Calculated properties

formula & theory & result \\
\hline
1T-TaSe$_{2}$–single-layer GaS interface & r2SCAN+rVV10 & unrelaxed work of adhesion 0.261 J/m²; interface distance d 3.33 angstrom; contact work function 4.84 eV \\
monolayer WSe2 on Nb(110) & r2SCAN+rVV10 & unrelaxed work of adhesion 1.39 J/m²; interface distance d 2.45 angstrom; contact work function 4.62 eV; change in E$_{vac}$ after adding the 2D layer -0.438 eV \\
Tl(0001)–single-layer GaSe interface & r2SCAN+rVV10 & unrelaxed work of adhesion 0.345 J/m²; interface distance d 3.26 angstrom; contact work function 3.56 eV; change in E$_{vac}$ after adding the 2D layer 0.236 eV \\
Td-WTe$_{2}$–single-layer phosphorene interface & r2SCAN+rVV10 & unrelaxed work of adhesion 0.297 J/m²; interface distance d 3.42 angstrom; contact work function 4.68 eV; change in E$_{vac}$ after adding the 2D layer 0.144 eV \\